* In2Ga3P2Sb3 in Cm, (010) surface, 4.2 Å film: DFT (PBEsol) calculated energy band gap 1.3 eV
* monoclinic Pb<sub>3</sub>Cs<sub>4</sub>GeSb<sub>4</sub> in Cm: PET-MAD-S 1.6+D3(BJ) (machine-learned potential) speed of sound (shear waves, polycrystal) 1.481 km/s, elastic Debye temperature θ<sub>D</sub> 142.1 K
* cubic CoNb<sub>3</sub>C<sub>4</sub> in Pm-3m: r2SCAN meta-GGA formation energy -0.3 eV atom⁻¹
* trigonal PtMo<sub>2</sub>C in P-3m1: r2SCAN+SOC formation energy -0.2 eV atom⁻¹
* triclinic YSrO in P-1, neutral O vacancy defect (site 1 of 2), 36-atom host supercell: DFT-LDA electronic DOS in a window of about ±0.4 eV centered on the Fermi energy 0.806 states/eV per atom
* orthorhombic Ga<sub>2</sub>PdHf(100) surface in Pnma, d<sub>slab</sub> = 13.0 Å: PET-MAD-S 1.6 (machine-learned potential) γ<sub>surf</sub> 1.8 J/m2
* Y2FeZnC in P4/mmm, neutral C vacancy, 30-atom cell: DFT-LDA (remark: doubtful) electronic DOS in a window of about ±0.4 eV centered on the Fermi energy 0.639 states/eV per atom, electron spin polarization in an energy window around E<sub>F</sub> -12.51 %, total spin magnetic moment of the cell 1.295 μB, maximum local spin moment 1.312 μB
* 2H-tin disulfide, Ta dopant on a Sn site, substituted fraction x = 1/9: HSE06+D3(BJ) (remark: doubtful: it includes the strain energy of another functional's geometry) ΔE<sub>sub</sub> -0.8 eV